Calculated properties

With GGA-PBEsol, we obtain for RuNiSnSi in #31 a density of states within about 0.2 eV of the Fermi level of 0.444 states/eV per atom. Calculations on ordered Sn0.5Ge0.25Si0.25 in #25 with DFT-LDA yield a formation energy of 0.11 eV/atom. Calculations on CsCu2I3 in #63 (+2.25% (010) biaxial strain) with r2SCAN meta-GGA yield a hole mass (harmonic mean over directions) of 1.640 m_e. Calculations on BiMn2SbO6 in #146 (+1.5% (0001) biaxial strain) with GGA-PBEsol yield a volume of 12.3 Å³/atom. Calculations on CSiO4 in C2 with MS2 (remark: doubtful) yield a hole mass (harmonic mean over directions) of 3.099 m_e. Calculations on Ga3AlP4 in Amm2 with GGA-PBEsol yield a volume of 20.2 Å³/atom. With GGA-PBEsol, we obtain for La2Ti2O7 in Cmc21 (+1% biaxial strain in the (001) plane) an energy relative to the unstrained cell of 1.722 meV/atom and a mean in-plane stress, positive in tension of 2.229 GPa. Calculations on TaWSe2Te2 in #187 (+0.75% (0001) biaxial strain) with PBE+D3(BJ) yield a volume of 22.6 Å³/atom.